1. MgCdIn4O8 [F-43m]: DFT-LDA (remark: doubtful) hole mass (harmonic mean over directions) 6.683 m_e
2. SiSbH [P3m1]: r2SCAN+D3(BJ) hole mass (harmonic mean over directions) 0.217 m_e
3. MgHg4S5 [I-4m2]: BLYP+D3(BJ) hole mass (harmonic mean over directions) 0.145 m_e
4. Cu2ZnBr4 [P-42m]: GFN1-xTB (tight binding) (remark: doubtful) hole mass (harmonic mean over directions) 3.389 m_e
5. CuInSO [C2/m]: r2SCAN+D3(BJ) (remark: doubtful) hole mass (harmonic mean over directions) 0.957 m_e
6. Sc2H2IBr3 [P3m1]: DFT (r2SCAN) hole mass (harmonic mean over directions) 1.420 m_e
7. GaAlS3 [R3c]: DFT-LDA hole mass (harmonic mean over directions) 0.589 m_e
8. Cs5AuO2Te [P4/mmm]: GAM (remark: doubtful) hole mass (harmonic mean over directions) 2.007 m_e
9. ScBiO4 [Cmmm]: mBJ hole mass (harmonic mean over directions) 2.084 m_e
10. CsCuS [P63/mmc]: DFT (PBEsol) (remark: doubtful: the gap is so narrow that the bands may be inverted) hole mass (harmonic mean over directions) 0.279 m_e
11. Rb2AuLiSe2 [C2/m]: DFT (PBEsol) hole mass (harmonic mean over directions) 1.160 m_e, shear modulus (Hill average) 7.00 GPa, Young's modulus (Hill average) 18.07 GPa, Poisson's ratio (Hill average) 0.291, longitudinal speed of sound in a polycrystal 2.339 km/s
12. KAgPbF6 [P312]: optB88-vdW (remark: doubtful) hole mass (harmonic mean over directions) 7.001 m_e
13. Na2Rb2SSe [P4mm]: DFT (PBEsol) (remark: doubtful) hole mass (harmonic mean over directions) 1.485 m_e
14. Ra2LaBiO6 [C2/m]: DFT (r2SCAN) (remark: doubtful) hole mass (harmonic mean over directions) 4.121 m_e
15. CsCu3Se2 [P-3m1]: DFT (r2SCAN) hole mass (harmonic mean over directions) 0.616 m_e
16. SnGe5N8 [Pm]: hybrid DFT (HSE06) (remark: doubtful) hole mass (harmonic mean over directions) 5.292 m_e